DFT results

Si(111) surface capped with one H per outermost atom and then modified by adding HF at an areal density of 1.7 nm⁻², recoil ejection of Si(SiH)F2 from the surface, kick along the outward normal to the group Si(SiH)F2 as a whole, which has 3 Si-Si bonds to the surface and whose Si lies 2.98 Å below the highest atom, 1.15 nm² cell at 0 K | RPBE on r2SCAN geometries (remark: the same calculation in r2SCAN missed its lab check on differences between elements' cohesive energies) | neutral Si(SiH)F2 removal energy at frozen geometry: 6.10 eV
reconstructed clean m-HfO2(001) surface, subsequently with O exchanged for 2 Cl (2.8 per nm²), recoil ejection of HfCl from the surface, kick along the outward normal to the group HfCl as a whole, which has 3 Hf-O and 1 Hf-Cl bonds to the surface and whose Hf lies 2.27 Å below the highest atom, 1.06 nm² cell at 0 K | PBEsol on r2SCAN geometries (remark: not checked against measurements) | neutral HfCl removal energy at frozen geometry: 18.28 eV